* Li-In co-doped wurtzite ZnO with 8.33% Li and 8.33% In on the cation sites, unstressed, disorder represented by a single Zn40Li4In4O48 quasirandom cell: HSE06 hybrid DFT (remark: not checked against measurements) lattice constant a 3.279 Å, c-axis lattice parameter 5.209 Å
* AlH(CH3)2* → Al(CH3)2* + H* on the Al-terminated Al3Ti(110) surface: harmonic transition-state theory on r²SCAN+rVV10//rev-vdW-DF2 (remark: the same calculation in rev-vdW-DF2 missed its lab check on barriers) log10 k_fwd (s⁻¹) at 200 °C 9.0, log10 k_fwd (s⁻¹) at 300 °C 9.8, log10 k_fwd (s⁻¹) at 400 °C 10.4, 300 °C reverse rate constant per site at unit coverages, log10(k/s⁻¹) 9.7, log10 of the reaction probability per incident gas molecule at 300 °C 0.0
* Ru(10-11) with adsorbed CO2: RPBE//rev-vdW-DF2 (remark: the same calculation in rev-vdW-DF2 missed its lab check) E_ads (negative if bound) 0.15 eV, energy of formation from H2O(g), CH4(g) and H2(g) 2.17 eV
* clean (100) surface of NiO, reaction Ni* + CH3COOH(g) → Ni(CH3COO)* + H* (on O) at a top Ni atom (originally bonded to 5 O), surface area of 1.38 nm² per cell: ωB97M-V//r²SCAN+rVV10 (remark: not checked against measurements) reaction energy of the ligand's uptake -1.35 eV
* W (tungsten) in Im-3m, freestanding [100]-oriented nanowire, 0.62 nm in diameter,, temperature 300 K, axial current flow, 6 atoms in the 1D unit cell: PBEsol + non-self-consistent spin-orbit coupling on rescaled r²SCAN geometries (remark: not checked against measurements; very sensitive to the Fermi level) ballistic conductance 3.47 G₀, G_ballistic/A 0.899 ×10¹⁵ S/m², area-normalized ballistic conductance relative to bulk 1.01, (σ/τ)/(σ/τ)_bulk at equal constant τ 0.327
* Cl substituting for W at the coincidence interface of tetragonal WSi2(110) with Si-terminated 3C-SiC(111), substituting for W 0.5 Å from the interface plane, one solute atom per 0.71 nm², matched at 4:9 surface cells, rotated by 0.2°, SiC strained by -1.7% and -2.5%: r2SCAN meta-GGA (remark: not checked against measurements; an idealized interface, with no sites tried inside the SiC; the solute relaxes over 1 Å off that site) segregation energy E_seg (zero: solute substituting in bulk WSi2, negative: bound) -3.45 eV
* gas-phase dissociative electron attachment e⁻ + HfF(NMe2) → HfF⁻ + NMe2: CCSD(T)//ωB97X-D3(BJ) (remark: not checked against measurements) minimum energy thermochemically required for the reaction at 0 K 3.88 eV
* dissociative ionization of gaseous GaH3 into GaH2 + H⁺ + 2 e⁻ by electron impact: PBE0-D3(BJ)//ωB97X-D3(BJ) (remark: not checked against measurements) minimum energy thermochemically required for the reaction at 0 K 16.91 eV
* substitutional nitrogen impurity (N_O) in amorphous In-Ga-Zn-O of composition In:Ga:Zn = 1:1:2, site: O, original first shell: 3 Zn at 1.96/1.97/2.12 Å + 1 In at 2.17 Å: r2SCAN meta-GGA (remark: a learned potential made the glass; not checked against measurements, and a related check on crystals missed; a single hole may be bound too weakly; one site in one model) charge-state transition level (0/-1) under the CBM 0.43 eV, charge-state transition level (0/-1) referenced to the VBM 0.85 eV
* surface reaction CH3CHCH3_ads → CH3CCH3_ads + H_ads on CoSi(100), Co/Si termination: RPBE//rev-vdW-DF2 transition-state energy relative to the adsorbed reactant 0.56 eV
* beta-silicon nitride, tantalum dopant on a silicon site, q = +1: HSE06 hybrid DFT (remark: its small supercell probably lowers the symmetry) tantalum–nitrogen distance for the 3 closest nitrogen neighbors 1.91 Å, force constant k of the Ta–N stretch (3 nearest N atoms) 24.6 eV/Å², separation between tantalum and its 4th closest neighboring nitrogen atom 1.92 Å, k_stretch(Ta–N) for the 4th nearest N 22.8 eV/Å²
* H-covered Si(001)-2×1, with one Sn atom just under the site, reaction H* + H* → H2(g) (recombinative desorption) at neighbouring atoms of two dimers in one row (Si-H and Si-H), A = 2.36 nm² per surface cell: transition-state theory on ωB97M-V//r²SCAN+rVV10 (remark: r2SCAN+rVV10 missed its lab check on barriers) log10 of the rate constant in s⁻¹ at 400 °C -5.6, log10 of the rate constant in s⁻¹ at 600 °C -0.9, log10 of the rate constant in s⁻¹ at 800 °C 2.0, log10 of the rate constant in s⁻¹ at 1000 °C 4.1
* diamond cubic Si in Fd-3m, Pt on Si's site next to interstitial Na, net spin 1 μB at charge 0 and 0 μB at charge -1: HSE06 hybrid DFT (remark: the spin is unsure; such barriers missed their lab check, and real ones can be far lower) classical thermal barrier for electron capture from the 1D configuration-coordinate model, starting charge state 0 0.04 eV, Marcus barrier for electron capture in charge state 0 0.02 eV, hole capture barrier from Marcus theory (initial charge state -1) 0.99 eV
* cubic Laves phase Al2La in Fd-3m: DFT (PBEsol) a 8.0605 Å [measured: a = 8.18 Å (C15 (Cu2Mg type), diffraction)]
* AlMo3 in Pm-3n, (211) face, outer planes as cut: Al2Mo2/Mo2/Mo2/Al2Mo2 at depths of 0.0/0.5/1.5/2.0 Å: rev-vdW-DF2 (remark: not checked against measurements) surface energy γ (at mid-range chemical potentials) 3.2 J m⁻², surface energy γ (Al-poor limit) 3.3 J m⁻², surface energy γ (Al-rich limit) 3.2 J m⁻²
* bare TiN(100), surface Ti atom (bonded to 5 N, and to Cl of the adsorbate; 0.1 Å below the adsorbate-free surface's top heavy atom; one of 4 alike) beside intact adsorbed HfCl4, coverage 0.86 per nm²: r²SCAN ΔSCF on r²SCAN+rVV10 geometries (remark: its lab check passed, but had no case like this) Ti 2p3/2 core-level shift with respect to the substrate line 0.04 eV, initial-state Ti 2p3/2 chemical shift referenced to the substrate signal 0.11 eV, Ti 2p3/2 final-state shift vs. the substrate line -0.07 eV